Calculated properties

crystal; case; theory; remark; Ga 2p3/2 core-level binding energy (CLBE, from the surface's pre-adsorption vacuum level, aligned to one measured peak) [eV]
amorphous InGaZnO4 bearing 6.9 OH groups per square nanometer; "surface Ga atom (bonded to 4 O, and to O of the adsorbate; 1.0 Å below the adsorbate-free surface's top heavy atom) beside the adsorbed product of the step O-Ti(OiPr)3* + H2O → O-Ti(OH)(OiPr)2* + iPrOH (earlier: Ti(OiPr)4 binds at O-H and loses OiPr as iPrOH), adsorbed at a surface density of 0.86 × 10¹⁴ per cm²"; PBEsol ΔSCF on r2SCAN+rVV10 geometries; "its lab check passed, but had no case like this; one small patch, and a learned potential made the glass; the surface is metastable, as it has a lower form; its calibration, in a metal, may not carry over; the product may have lower forms"; 1121.79
α-cristobalite SiO2(101) surface with 4.9 single silanol groups per nm²; "Ga atom (in C4H11GaN2; bonded to 2 N, and to 2 O of the surface) of the adsorbed product of the step O-Ga(NMe2)2* + H → O-Ga(NMe2)(NMeCH2)* + H2 (earlier: Ga(NMe2)3 monomer binds at O-H and loses NMe2 as HNMe2), adsorbed at a surface density of 0.61 × 10¹⁴ per cm²"; PBEsol ΔSCF on r2SCAN+rVV10 geometries; "its lab check passed, but had no case like this; its calibration, in a metal, may not carry over; the product may have lower forms"; 1123.47